Compound, Case, Theory, Remark, 0 K thermochemical threshold energy [eV]
"e + AsOBr2 → Br + AsOBr+ + 2e (dissociative ionization, gas phase)", -, B2GP-PLYP-D3(BJ)//ωB97X-D3(BJ), not checked against measurements, 11.28
gas-phase dissociative electron attachment e⁻ + GaHMe2 → GaMe2⁻ + H, -, PBE0-D3(BJ)//ωB97X-D3(BJ), not checked against measurements, 2.40
gas-phase electron-impact dissociative ionization e + SbO(OH)2 → SbO(OH)⁺ + OH + 2e, -, B2GP-PLYP-D3(BJ)//ωB97X-D3(BJ), not checked against measurements, 11.57
the gas-phase ion-pair formation e⁻ + FeCpH(CO)2 → FeCpH(CO)⁻ + CO⁺ + e⁻, -, ωB97M-V//ωB97X-D3(BJ), not checked against measurements, 14.71
the gas-phase dissociative ionization e⁻ + SiH2(NHMe2) → SiH(NHMe2) + H⁺ + 2 e⁻, -, PBE0-D3(BJ)//ωB97X-D3(BJ), not checked against measurements, 16.81
the gas-phase dissociative electron attachment e⁻ + HfH2F2 → HfHF2 + H⁻, -, B2GP-PLYP-D3(BJ)//ωB97X-D3(BJ), not checked against measurements, 2.85
gas-phase dissociative ionization e⁻ + HfEtCl3 → HfEtCl2⁺ (rearranged) + Cl + 2 e⁻, -, CCSD(T)//ωB97X-D3(BJ), not checked against measurements, 12.17
gas-phase ion-pair dissociation e⁻ + Ir(O)H2 → Ir(O)H⁺ + H⁻ + e⁻, -, PBE0-D3(BJ)//ωB97X-D3(BJ), not checked against measurements, 11.57
gas-phase dissociative electron attachment e⁻ + Ti(iPr)(OMe)3 → Ti(OMe)3⁻ + iPr, -, r2SCAN-D4//ωB97X-D3(BJ), not checked against measurements, 2.14
the gas-phase dissociative ionization e⁻ + SnCl3I → SnCl2I⁺ + Cl + 2 e⁻, -, B2GP-PLYP-D3(BJ)//ωB97X-D3(BJ), not checked against measurements, 11.69
dissociative attachment process e + AlHI2 → H + AlI2⁻ in the gas phase, -, CCSD(T)//ωB97X-D3(BJ), not checked against measurements, 0.76
gas-phase dissociative ionization e⁻ + Ir(iPr-amd)(CO) → Ir(iPr-amd) + CO⁺ + 2 e⁻, "iPr-amd: N,N'-diisopropylacetamidinato", r2SCAN-D4//ωB97X-D3(BJ), not checked against measurements, 17.41
reaction MnBr(CO)4(g) + e⁻ → Mn(CO)4(g) + Br⁻(g), -, PBE0-D3(BJ)//ωB97X-D3(BJ), not checked against measurements; a ground state's spin is unsure, -0.03
gas-phase ion-pair formation e⁻ + InMe2(iPr) → InMe2⁻ + iPr⁺ + e⁻, -, B2GP-PLYP-D3(BJ)//ωB97X-D3(BJ), not checked against measurements, 8.35
the gas-phase dissociative electron attachment e⁻ + SnMe3(iPr) → SnMe3 + iPr⁻, -, B2GP-PLYP-D3(BJ)//ωB97X-D3(BJ), not checked against measurements, 2.99
gas-phase dissociative electron attachment e⁻ + InH2(iPr) → InH2 + iPr⁻, -, ωB97M-V//ωB97X-D3(BJ), not checked against measurements, 2.59
the gas-phase dissociative electron attachment e⁻ + SiF3Cl → SiF3⁻ + Cl, -, PBE0-D3(BJ)//ωB97X-D3(BJ), not checked against measurements, 2.62
gas-phase dissociative ionization e⁻ + Rh(NH2)(chd) → Rh(chd) + NH2⁺ + 2 e⁻, "chd: 1,3-cyclohexadiene", r2SCAN-D4//ωB97X-D3(BJ), not checked against measurements, 14.73
the gas-phase ion-pair formation e⁻ + SnH(vinyl) → SnH⁺ + C2H3⁻ + e⁻, -, r2SCAN-D4//ωB97X-D3(BJ), not checked against measurements, 9.53
the gas-phase dissociative electron attachment e⁻ + YCl3(NH3) → YCl3⁻ + NH3, -, B2GP-PLYP-D3(BJ)//ωB97X-D3(BJ), not checked against measurements, -0.01
the gas-phase dissociative electron attachment e⁻ + GeH3(OSiMe3) → GeH3 + OSiMe3⁻, -, ωB97M-V//ωB97X-D3(BJ), not checked against measurements, 1.49
gas-phase ion-pair dissociation e⁻ + YCl3(AsH3) → YCl2(AsH3)⁺ + Cl⁻ + e⁻, -, B2GP-PLYP-D3(BJ)//ωB97X-D3(BJ), not checked against measurements, 7.82
Zr⁻ formation from gaseous Zr(SH) by electron attachment with loss of neutral SH, -, r2SCAN-D4//ωB97X-D3(BJ), not checked against measurements; a ground state's spin is unsure; an atom's spin-orbit lowering may be too small; the neutral has a lower form, 3.21
gas-phase dissociative ionization e⁻ + GeMe3(CH2tBu) → GeMe2(CH2tBu) + CH3⁺ + 2 e⁻, -, B2GP-PLYP-D3(BJ)//ωB97X-D3(BJ), not checked against measurements, 13.11
gas-phase dissociative ionization e⁻ + Ge(OEt)4 → Ge(OEt)3⁺ + OEt + 2 e⁻, -, B2GP-PLYP-D3(BJ)//ωB97X-D3(BJ), not checked against measurements; a structure keeps a stray imaginary mode, 10.61
the gas-phase dissociative electron attachment e⁻ + InMeF → InMe + F⁻, -, r2SCAN-D4//ωB97X-D3(BJ), not checked against measurements, 0.58
the gas-phase dissociative ionization e⁻ + SeOBr2 → SeOBr⁺ + Br + 2 e⁻, -, r2SCAN-D4//ωB97X-D3(BJ), not checked against measurements, 11.16
"gas-phase ion-pair formation e⁻ + 1,4-C6H4(NH2)2 → C6H7N2⁺ (SMILES [NH]c1ccc(N)cc1) + H⁻ + e⁻", "parent molecule: 1,4-diaminobenzene", B2GP-PLYP-D3(BJ)//ωB97X-D3(BJ), not checked against measurements, 9.70
gas-phase dissociative ionization e⁻ + ZrF2(NMe2) → ZrF(NMe2)⁺ + F + 2 e⁻, -, ωB97M-V//ωB97X-D3(BJ), not checked against measurements, 13.06
gas-phase dissociative ionization e⁻ + BMe2(OCH2CF3) → BMe(OCH2CF3)⁺ + CH3 + 2 e⁻, -, ωB97M-V//ωB97X-D3(BJ), not checked against measurements, 10.48
gas-phase ion-pair formation e⁻ + Ga(allyl) → Ga⁺ + allyl⁻ + e⁻, -, r2SCAN-D4//ωB97X-D3(BJ), not checked against measurements, 8.01
electron-induced dipolar dissociation of gaseous Rh(CO)3(NO) into Rh(CO)3⁺ and NO⁻, -, r2SCAN-D4//ωB97X-D3(BJ), not checked against measurements, 9.36